Simulation summary

When Ga4CoCa2Ge2 [I4/mmm] is calculated with DFT-r2SCAN, the ΔH_f is -0.45 eV per atom.

We ran DFT-r2SCAN on OsAsTe [P2_1/c] and found that its ΔH_f is -0.27 eV per atom.

When V5Ni4Pd [P4/mmm] is calculated with DFT-r2SCAN, the ΔH_f is -0.17 eV per atom.

We ran DFT-r2SCAN on HgRb6F12 [R-3] and found that its ΔH_f is -2.14 eV per atom.

When PaLi2O3 [Cmmm] is calculated with DFT-r2SCAN, the ΔH_f is -2.86 eV per atom.

We ran DFT-r2SCAN on Co2LaB2 [I4/mmm] and found that its ΔH_f is -0.44 eV per atom.

We ran DFT-r2SCAN on MoW3Ta6 [P2_1/m] and found that its ΔH_f is -0.09 eV per atom.

We ran DFT-r2SCAN on CrPd3Pt4 [I4/mmm] and found that its ΔH_f is -0.18 eV per atom.

When Sn2Pd5La2 [P4/mmm] is calculated with DFT-r2SCAN, the ΔH_f is -0.78 eV per atom.

We ran DFT-r2SCAN on BaSmTcN4 [P21/m] and found that its ΔH_f is -0.97 eV per atom.

We ran r2SCAN+U+rVV10 on CsBiMn2Br8 [R32] and found that its ΔH_f is -1.16 eV per atom.

When YS2H [P2_1/m] is calculated with DFT-r2SCAN, the ΔH_f is -1.56 eV per atom.

We ran DFT-r2SCAN on MgRh4B4 [P42/nmc] and found that its ΔH_f is -0.42 eV per atom.

When Zn3Rh2Sr4 [C2/m] is calculated with DFT-r2SCAN, the ΔH_f is -0.33 eV per atom.

When Ir5Sc2Sb [Pbam] is calculated with DFT-r2SCAN, the ΔH_f is -0.75 eV per atom.

We ran DFT-r2SCAN on V5Ge2Si [I4/mcm] and found that its ΔH_f is -0.51 eV per atom.

When V4Mn2Ga3C3 [C2/c] is calculated with DFT-r2SCAN, the ΔH_f is -0.44 eV per atom.

When CaHfP2O8 [Pnma] is calculated with DFT-r2SCAN, the ΔH_f is -3.08 eV per atom.

We ran DFT-r2SCAN on Ag6PbCl8 [R-3] and found that its ΔH_f is -0.76 eV per atom.

We ran r2SCAN+rVV10 on UBa2Rb3S6 [C2/m] and found that its ΔH_f is -1.91 eV per atom.

When CdAt [P-3m1] is calculated with r2SCAN+rVV10, the ΔH_f is -0.33 eV per atom.

We ran DFT-r2SCAN on TiScSr2O6 [C2/m] and found that its ΔH_f is -3.26 eV per atom.

When CaAu2 [P63/mmc] is calculated with DFT-r2SCAN, the ΔH_f is -0.75 eV per atom.

We ran DFT-r2SCAN on Ga4Ag [Cmcm] and found that its ΔH_f is 0.06 eV per atom.